DFT results

Formula	Space group	Method	Computed band gap [eV]
LuScAs2O8	I-4m2, tetragonal	HSE06 hybrid DFT	5.95